Simulation summary

YMg4Ag5 (P4/mmm)
functional: r2SCAN meta-GGA
ΔE_f: -0.22 eV/atom

TlIO2Cl2 (Cmcm)
functional: r2SCAN+rVV10 shifted to the HSE06 gap
refractive index extrapolated to infinite wavelength: 2.21
electronic dielectric constant: 4.87
n(589 nm): 2.42
long-wavelength birefringence: 0.735
refractive-index anisotropy at 589 nm: 1.017
energy at which direct absorption first reaches 1 per micrometre: 2.64 eV

Ba5Bi2OSe (P4/mmm)
functional: r2SCAN+rVV10
electron eff. mass (ab plane): 0.21 m_e
electron mass parallel to the c-axis: 1.0 m_e

V6Cr5Ir (Immm)
functional: r2SCAN meta-GGA
nearest-neighbour V–Cr distance: 2.52 angstrom
nearest-neighbour V–Ir distance: 2.59 angstrom

Cu11Ga (Cmmm)
functional: r2SCAN meta-GGA
width of the energy range where the principal components of Re ε differ in sign: 0.00 eV
average interband ε₂ between 800 and 2500 nm: 17

Y3Au7Sn3 (P63/m)
functional: r2SCAN meta-GGA
Im ε_inter at ħω = 3 eV: 15
Im ε_inter at ħω = 5 eV: 6.4

WMo (C2/m)
functional: r2SCAN meta-GGA
bare conduction-electron plasma energy E_p: 7.60 eV
lowest plasmon energy: 10.79 eV
fraction of incident sunlight absorbed by an opaque specimen: 36 %
luminous transmittance of a 10 nm thick film: 15 %
width of the energy range where the principal components of Re ε differ in sign: 0.00 eV
average interband ε₂ between 800 and 2500 nm: 21

Ba2CeUO6 (C2/m)
functional: r2SCAN+U
average Bader charge of Ba: 1.57 e
average Bader charge of Ce: 2.09 e
average Bader charge of U: 2.77 e
average Bader charge of O: -1.33 e

CaZn2Ti2O7 (Imm2)
functional: r2SCAN meta-GGA
linear pressure coefficient of E_g: 6.2 meV/GPa
calculated band gap volume deformation potential: -0.70 eV
calculated logarithmic volume derivative of the minimum direct bandgap: 0.39 eV
bulk modulus −V(∂P/∂V): 114 GPa

C10H16BrN2S4Sb (P-1)
functional: r2SCAN+rVV10
electron effective mass for density of states calculations: 2.3 m_e
N_c at room temperature: 8.7e+19 cm^-3
energy separation to the next conduction band: 0.24 eV
valence-band hole effective mass: 18 m_e
effective hole mass for density of states calculations: 12 m_e
effective density of states in the valence band at room temperature: 1.1e+21 cm^-3

MgAgAuIn (F-43m)
functional: r2SCAN meta-GGA
remark: metallic, and in good metals electrons carry most of the heat
Pugh ratio (K/G): 4.29
v_l: 3.47 km/s
transverse elastic wave velocity v_t: 1.46 km/s
average sound velocity: 1.66 km/s
θ_D: 186 K
minimum phonon thermal conductivity: 0.51 W/m·K

Zr2ON2 (P1)
functional: r2SCAN meta-GGA
conduction-band effective mass: 0.73 m_e

Hf6Pd7Ga16 (Fm-3m)
functional: r2SCAN meta-GGA
Im ε_inter at ħω = 3 eV: 16
Im ε_inter at ħω = 5 eV: 10

KCN7 (P21/c)
functional: r2SCAN shifted to the HSE06 gap
energy at which direct absorption first reaches 1 per micrometre: 4.64 eV
calculated absorption threshold measured from the band-gap energy: 0.02 eV
energy at which direct absorption first reaches 10 per micrometre: 5.39 eV
α at 589 nm (direct transitions only): 0.00 per μm
ideal solar cell efficiency for a 0.5 μm thick absorber with direct absorption only: 0.0 %

PbZnInCl5 (C2/c)
functional: r2SCAN+rVV10
volume per atom: 30.0 Å³ per atom

Y3In5O12 (Ia-3d)
functional: r2SCAN meta-GGA
average Bader charge of Y: 2.30 e
average Bader charge of In: 1.86 e
average Bader charge of O: -1.35 e

LaSc2Fe (P4/mmm)
functional: r2SCAN meta-GGA
m(La): -0.10 Bohr magnetons
m(Sc): -0.37 Bohr magnetons
m(Fe): 2.28 Bohr magnetons

La6Bi3Te2Se (C2/m)
functional: r2SCAN+rVV10
n(La 5d) per atom summed over filled states: 2.1
n(La 4f) per atom summed over filled states: 0.2
DOS-weighted average of E − E_F over occupied La 4f states: -1.92 eV
n(Bi 6s) per atom summed over filled states: 1.6
DOS-weighted average of E − E_F over occupied Bi 6s states: -10.84 eV
n(Bi 6p) per atom summed over filled states: 3.7

V6AlSn (Pm-3)
functional: r2SCAN meta-GGA
modulus of the V atomic spin moment with SO coupling: 1.32 Bohr magnetons

La4ScSb5 (I4/mmm), 121Sb Mössbauer spectrum
functional: r2SCAN+rVV10
site-averaged isomer shift δ_IS (rel. to InSb): 1.01 mm/s

PdGa12Al6 (R-3)
functional: r2SCAN meta-GGA
mean Pd Bader volume: 21.5 Å3
mean Ga Bader volume: 20.4 Å3
mean Al Bader volume: 13.3 Å3

SrPd3AgIn (P-6m2)
functional: r2SCAN meta-GGA
Pd quadrupolar coupling constant C_Q (absolute value): 135 MHz
highest Pd NQR frequency: 40.3 MHz
EFG V_zz (Ag): -10.9 ×10²¹ V/m²
silver electric field gradient (EFG) asymmetry parameter: 0.00
EFG V_zz (In): -16.8 ×10²¹ V/m²
indium electric field gradient (EFG) asymmetry parameter: 0.00

AgSnSe (P21/c), 119Sn Mössbauer spectrum
functional: r2SCAN+rVV10
Sn IS vs. CaSnO3 or SnO2: 2.67 mm/s
Sn Mössbauer ΔE_Q: 1.43 mm/s
EFG V_zz (Sn): -16.4 ×10²¹ V/m²
tin electric field gradient (EFG) asymmetry parameter: 0.57

Mg2Co3Ga (P63/mmc)
functional: r2SCAN with spin–orbit coupling
magnetocrystalline anisotropy constant: 1.19 MJ/m³
E_MAE: 0.21 meV per magnetic atom
magnetocrystalline anisotropy field μ₀H_A: 5.0 T
κ (magnetic hardness): 2.05
theoretical maximum energy product: 71 kJ/m³
spin magnetization: 0.60 T